RaAl2Te4 (No. 97), K_Ra center, 1 in 4 by r²SCAN+rVV10 → substitution energy E_sub 2.80 eV
Y2RuAgC (P4/mmm), Cd substituting for Ag, 1 in 6 by r²SCAN → substitution energy E_sub -0.24 eV
Zn6S3Se2Te (No. 8), P_S center (site 2 of 3), 1 in 9 by HSE06 (remark: doubtful: it includes the strain energy of another functional's geometry) → substitution energy E_sub 2.41 eV
gamma-Ti3O5 (C2/c), F substituting for O (site 1 of 3), 1 in 20 by HSE06 (remark: doubtful: it includes the strain energy of another functional's geometry) → substitution energy E_sub 0.72 eV
CaAgZn4 (No. 216), Zr_Ca center, 1 in 4 by GGA-PBEsol (remark: doubtful) → substitution energy E_sub 0.31 eV
BaSi2-type barium digermanide, Tl_Ge center (site 1 of 3), 1 in 32 by rev-vdW-DF2 (remark: doubtful: it includes the strain energy of another functional's geometry) → substitution energy E_sub 0.88 eV
ruthenium diboride (No. 59), Y_Ru center, 1 in 8 by AM05 (remark: doubtful: it includes the strain energy of another functional's geometry) → substitution energy E_sub 3.31 eV
Ca3VN3 (No. 63), Pb_V center, 1 in 4 by GGA-PBEsol → substitution energy E_sub 4.40 eV
chromium antimony triselenide (No. 62), Hg_Sb center, 1 in 8 by LDA (remark: doubtful: it includes the strain energy of another functional's geometry) → substitution energy E_sub 0.91 eV
beryllium telluride (No. 136), S_Te center, 1 in 16 by HSE06 → substitution energy E_sub -0.90 eV
ilmenite NiTiO3 (R-3), Ge substituting for Ni, 1 in 8 by r²SCAN (remark: not the ground state) → substitution energy E_sub 1.43 eV
K2NaIrH6 (No. 225), Pt_Ir center, 1 in 4 by PET-OMat-S+D3(BJ) (machine-learned potential) → substitution energy E_sub 0.53 eV
Zr4FeNi (No. 97), Cu_Fe center, 1 in 4 by HSE06 → substitution energy E_sub -0.90 eV
Ir3Si (No. 140), Bi_Si center, 1 in 8 by TM (remark: doubtful: it includes the strain energy of another functional's geometry) → substitution energy E_sub 4.15 eV
MnTe2 (P-3m1), Fe substituting for Mn, 1 in 9 by MACE-MPA-0 (machine-learned potential) (remark: doubtful: it includes the strain energy of another functional's geometry) → substitution energy E_sub 0.59 eV
4Hc-tantalum(IV) selenide, Na_Ta center (site 1 of 2), 1 in 12 by r²SCAN (remark: doubtful: it includes the strain energy of another functional's geometry) → substitution energy E_sub 1.86 eV
digallium pentatelluride (No. 87), W_Te center (4-fold site), 1 in 20 by r²SCAN → substitution energy E_sub 2.81 eV
Cd2Zn3SSe4 (No. 5), Li_Zn center (next to 1 S and 3 Se), 1 in 9 by PET-OMAD-S (machine-learned potential) → substitution energy E_sub -0.18 eV
InAl3B2P6 (No. 1), Sn_In center, 1 in 4 by SCAN+rVV10 (remark: doubtful: it includes the strain energy of another functional's geometry) → substitution energy E_sub 1.27 eV
double perovskite Ca2CoTeO6, In_Ca center, 1 in 8 by optPBE-vdW (remark: doubtful: it includes the strain energy of another functional's geometry) → substitution energy E_sub 4.58 eV
CrB-type zirconium monosilicide, Au_Si center, 1 in 12 by SevenNet-0 (machine-learned potential) → substitution energy E_sub 1.04 eV
CrCo2Ga (Fm-3m), Ge substituting for Ga, 1 in 8 by r²SCAN → substitution energy E_sub -0.23 eV
NiNb2S4Se2, Te_S center (next to 3 Nb) in a sheet, 1 in 12 by BEEF-vdW (remark: doubtful: it includes the strain energy of another functional's geometry) → substitution energy E_sub 0.92 eV
TiRu2NiAl2 (No. 99), Ga_Al center (next to 5 Al, 4 Ni, 4 Ru and 1 Ti), 1 in 8 by GGA-PBEsol → substitution energy E_sub 0.47 eV